DFT results

r²SCAN+D3(BJ) run on BeZnSeTe (P222_1) finished: ΔE relative to the Pmm2 configuration = -1.247 meV atom⁻¹
PBEsol+D3(BJ) run on Zn3HgSe4 (Fmm2), ordered, space group Amm2 (remark: doubtful: it includes the strain energy of another functional's geometry) finished: ΔE relative to the Pmm2 configuration = -2.271 meV atom⁻¹